Relaxed structures from a DFT study of SiMe3(NMe2) adsorbed on fluorinated α-Al2O3(0001), with 5.1 terminal F and 5.1 bridging F per nm²

They can include metastable forms and reference structures, such as a clean host or a free molecule. Learned potentials proposed many of the starting structures, and made any amorphous part.

A slab (Al56C5F28H15NO70Si), relaxed in r2SCAN+rVV10 with the first 42 atoms held:
176
Lattice="12.5758 0 0 -6.2879 10.891 0 0 0 32" pbc="T T F"
F 8.126 1.446 5.001
F 3.639 3.002 5.001
F -0.848 4.56 5
F 7.23 6.113 5.001
F 2.74 7.672 5
F -1.755 9.225 5
F 6.331 10.783 5
Al 0.031 0.167 6.603
Al 8.114 1.724 6.604
Al 3.624 3.28 6.603
Al -0.867 4.836 6.604
Al 7.217 6.391 6.604
Al 2.726 7.947 6.604
Al -1.766 9.503 6.603
F 8.436 0.029 7.319
F 3.944 1.585 7.319
F -0.547 3.14 7.318
F 7.538 4.697 7.318
F 3.046 6.253 7.318
F -1.444 7.808 7.318
F 6.639 9.364 7.318
O 11.106 0.622 7.385
O 1.325 1.072 7.357
O 6.614 2.178 7.385
O 9.409 2.628 7.357
O 2.123 3.734 7.385
O 4.918 4.184 7.357
O -2.368 5.29 7.385
O 0.427 5.74 7.357
O 5.716 6.846 7.385
O -4.065 7.295 7.357
O 1.225 8.402 7.385
O 4.02 8.852 7.357
O -3.267 9.957 7.385
O -0.472 10.407 7.357
Al 5.508 1.033 8.221
Al 1.017 2.589 8.221
Al 9.102 4.145 8.221
Al 4.61 5.701 8.221
Al 0.118 7.257 8.221
Al -4.372 8.813 8.221
Al 3.712 10.369 8.221
Al 2.661 0.469 8.545
Al 10.746 2.024 8.543
Al 6.256 3.581 8.54
Al 1.763 5.137 8.542
Al -2.726 6.694 8.541
Al 5.358 8.251 8.541
Al 0.868 9.806 8.544
O 4.29 0.108 9.472
O 6.811 0.527 9.488
O 9.611 0.899 9.466
O -0.203 1.665 9.47
O 2.321 2.079 9.487
O 5.119 2.455 9.466
O 7.879 3.225 9.46
O 10.409 3.64 9.481
O 0.626 4.011 9.469
O 3.39 4.776 9.465
O 5.914 5.192 9.485
O 8.712 5.57 9.464
O -1.099 6.335 9.468
O 1.422 6.752 9.489
O 4.222 7.122 9.464
O 6.986 7.891 9.466
O -3.065 8.306 9.489
O -0.269 8.681 9.47
O 2.493 9.443 9.468
O 5.018 9.858 9.488
O -4.764 10.235 9.473
Al 0.008 0.009 10.307
Al 8.101 1.569 10.299
Al 3.607 3.118 10.287
Al -0.885 4.676 10.291
Al 7.2 6.235 10.288
Al 2.714 7.79 10.294
Al -1.779 9.345 10.297
Al 5.383 1.027 10.823
Al 0.871 2.581 10.826
Al 8.97 4.144 10.809
Al 4.478 5.698 10.814
Al -0.007 7.258 10.82
Al -4.507 8.812 10.82
Al 3.576 10.366 10.832
O 8.35 0.144 11.638
O 11.159 0.503 11.629
O 6.663 2.068 11.635
O 9.18 2.505 11.624
O 2.165 3.623 11.628
O 4.693 4.04 11.643
O 7.463 4.808 11.645
O -2.322 5.186 11.62
O 0.205 5.595 11.648
O 2.959 6.362 11.631
O 5.775 6.735 11.611
O 8.294 7.155 11.649
O 1.272 8.301 11.642
O -3.218 9.848 11.634
O 1.1 0.927 11.657
O 3.866 1.692 11.652
O -0.638 3.241 11.663
O -1.517 7.922 11.654
O 3.798 8.707 11.651
O 6.558 9.468 11.665
O -0.688 10.265 11.666
Al 2.721 0.569 12.571
Al 10.77 2.1 12.612
Al 6.328 3.677 12.566
Al 1.837 5.242 12.563
Al -2.657 6.796 12.566
Al 5.422 8.336 12.582
Al 0.965 9.92 12.601
Al 8.001 1.558 12.901
Al 3.478 3.121 12.877
Al -1.018 4.666 12.874
Al 7.071 6.222 12.876
Al 2.579 7.795 12.89
Al -1.902 9.344 12.89
Al 6.133 10.882 12.91
F 9.555 1.103 13.703
O 2.381 1.978 13.737
O 10.456 3.553 13.744
O 5.967 5.081 13.72
O -1.325 6.184 13.747
O 1.478 6.641 13.73
F 4.184 7.165 13.699
O -3.013 8.201 13.737
O 6.865 0.429 13.75
O -0.418 1.52 13.771
F 5.038 2.576 13.802
O 7.655 3.082 13.762
F 0.549 4.128 13.821
O 3.166 4.631 13.755
F 8.634 5.685 13.81
O 6.771 7.726 13.763
F -0.353 8.782 13.844
O 2.29 9.314 13.784
O 5.074 9.722 13.779
F -4.842 10.347 13.816
O -2.226 10.855 13.769
Al 5.354 0.892 14.487
Al 0.876 2.442 14.484
Al 8.944 3.999 14.493
Al 4.468 5.528 14.509
Al -0.03 7.077 14.496
Al -4.522 8.652 14.492
Al 3.66 9.737 14.863
H 10.558 1.878 15.648
F 3.701 8.336 15.789
H 12.267 0.282 16.088
F 5.336 1.181 16.101
F 0.806 2.619 16.113
F 8.932 4.231 16.115
F 4.504 5.618 16.138
F -0.074 7.224 16.124
F -4.568 8.917 16.109
H 8.892 1.626 16.249
C 9.951 1.434 16.431
H 1.233 9.175 16.35
N 3.909 10.856 16.483
H 5.605 9.596 16.828
C 5.36 10.656 16.819
H 0.747 10.81 16.875
C 1.213 9.873 17.186
H 10.228 1.902 17.375
H 11.867 0.197 17.799
H 0.558 9.426 17.938
Si 2.891 10.156 17.907
H 3.815 7.835 17.989
C 3.695 8.672 18.672
H 8.518 1.468 18.921
H 4.665 8.914 19.111
C 9.095 0.592 19.216
H 3.047 8.355 19.495
H 10.077 0.925 19.56
H 8.594 0.146 20.08

A slab (Al56C5F28H15NO70Si), relaxed in r2SCAN+rVV10 with the first 42 atoms held:
176
Lattice="12.5758 0 0 -6.2879 10.891 0 0 0 32" pbc="T T F"
F 8.126 1.446 5.001
F 3.639 3.002 5.001
F -0.848 4.56 5
F 7.23 6.113 5.001
F 2.74 7.672 5
F -1.755 9.225 5
F 6.331 10.783 5
Al 0.031 0.167 6.603
Al 8.114 1.724 6.604
Al 3.624 3.28 6.603
Al -0.867 4.836 6.604
Al 7.217 6.391 6.604
Al 2.726 7.947 6.604
Al -1.766 9.503 6.603
F 8.436 0.029 7.319
F 3.944 1.585 7.319
F -0.547 3.14 7.318
F 7.538 4.697 7.318
F 3.046 6.253 7.318
F -1.444 7.808 7.318
F 6.639 9.364 7.318
O 11.106 0.622 7.385
O 1.325 1.072 7.357
O 6.614 2.178 7.385
O 9.409 2.628 7.357
O 2.123 3.734 7.385
O 4.918 4.184 7.357
O -2.368 5.29 7.385
O 0.427 5.74 7.357
O 5.716 6.846 7.385
O -4.065 7.295 7.357
O 1.225 8.402 7.385
O 4.02 8.852 7.357
O -3.267 9.957 7.385
O -0.472 10.407 7.357
Al 5.508 1.033 8.221
Al 1.017 2.589 8.221
Al 9.102 4.145 8.221
Al 4.61 5.701 8.221
Al 0.118 7.257 8.221
Al -4.372 8.813 8.221
Al 3.712 10.369 8.221
Al 2.664 0.471 8.541
Al 10.748 2.028 8.542
Al 6.258 3.583 8.543
Al 1.761 5.136 8.546
Al -2.728 6.692 8.544
Al 5.358 8.249 8.54
Al 0.866 9.804 8.542
O 4.29 0.11 9.469
O 6.812 0.527 9.487
O 9.613 0.899 9.465
O -0.201 1.667 9.47
O 2.323 2.082 9.488
O 5.12 2.456 9.467
O 7.883 3.219 9.468
O 10.408 3.635 9.491
O 0.623 4.01 9.475
O 3.39 4.777 9.469
O 5.914 5.195 9.486
O 8.714 5.566 9.466
O -1.103 6.333 9.472
O 1.422 6.747 9.488
O 4.22 7.123 9.466
O 6.982 7.894 9.459
O -3.065 8.31 9.483
O -0.271 8.678 9.469
O 2.492 9.443 9.466
O 5.017 9.859 9.487
O -4.761 10.238 9.466
Al 0.014 0.011 10.293
Al 8.103 1.565 10.291
Al 3.609 3.122 10.292
Al -0.89 4.678 10.313
Al 7.204 6.238 10.295
Al 2.708 7.786 10.289
Al -1.781 9.342 10.295
Al 5.381 1.032 10.817
Al 0.877 2.587 10.824
Al 8.967 4.141 10.833
Al 4.484 5.696 10.82
Al -0.027 7.248 10.827
Al -4.5 8.813 10.811
Al 3.582 10.365 10.816
O 8.349 0.137 11.63
O 11.167 0.511 11.617
O 6.662 2.075 11.633
O 2.167 3.624 11.631
O 7.454 4.811 11.636
O -2.319 5.168 11.637
O 5.765 6.738 11.628
O 8.284 7.173 11.624
O 1.268 8.289 11.629
O 3.797 8.706 11.647
O 6.569 9.476 11.648
O -3.219 9.856 11.63
O -0.693 10.263 11.65
O 1.109 0.93 11.655
O 3.871 1.697 11.651
O 9.188 2.484 11.656
O -0.634 3.243 11.677
O 4.696 4.04 11.653
O 0.201 5.593 11.655
O 2.969 6.36 11.653
O -1.536 7.912 11.663
Al 2.738 0.574 12.57
Al 10.808 2.11 12.596
Al 6.348 3.693 12.588
Al 1.818 5.237 12.569
Al -2.702 6.772 12.615
Al 5.433 8.345 12.563
Al 0.939 9.907 12.565
Al 7.966 1.569 12.883
Al 3.484 3.123 12.881
Al -1.062 4.655 12.923
Al 7.102 6.223 12.892
Al 2.581 7.786 12.88
Al -1.911 9.339 12.882
Al 6.176 10.889 12.883
O 6.87 0.415 13.729
F 9.578 0.938 13.692
O 2.38 1.976 13.734
O 5.955 5.096 13.721
F 8.653 5.793 13.719
O 1.483 6.644 13.737
O -3.014 8.224 13.748
O 5.071 9.745 13.722
O -0.413 1.502 13.774
F 5.038 2.572 13.818
O 7.663 3.083 13.779
O 10.453 3.5 13.811
F 0.542 4.123 13.818
O 3.157 4.629 13.764
O -1.309 6.194 13.762
F 4.134 7.236 13.822
O 6.753 7.745 13.757
F -0.345 8.796 13.82
O 2.269 9.297 13.758
F -4.841 10.343 13.834
O -2.212 10.86 13.761
Al 5.372 0.881 14.495
Al 0.875 2.432 14.492
Al 4.453 5.546 14.483
Al -0.019 7.107 14.488
Al -4.53 8.65 14.497
Al 3.573 10.193 14.51
Al 9.019 3.48 14.877
H -2.828 6.379 15.647
F 9.054 2.059 15.772
H 7.327 5.942 15.795
F 5.371 1.151 16.11
F 0.87 2.709 16.106
F 4.495 5.745 16.11
F -0.07 7.306 16.114
F -4.537 8.783 16.131
F 3.624 10.277 16.14
H 6.743 4.375 16.389
N 8.862 4.625 16.472
C 7.47 5.17 16.548
C -2.76 5.772 16.544
H -1.738 5.405 16.64
H -1.099 3.175 17.323
H -2.991 6.402 17.402
H 7.333 1.938 17.48
H 7.287 5.624 17.523
H 10.6 1.673 17.579
C 10.733 2.686 17.954
Si 9.121 3.596 18.044
C 7.617 2.551 18.332
H 6.756 3.146 18.643
H -1.41 2.638 18.957
H 7.851 1.87 19.157
C 9.235 4.847 19.43
H -2.396 5.392 19.437
H 8.42 5.571 19.469
H 9.19 4.273 20.361
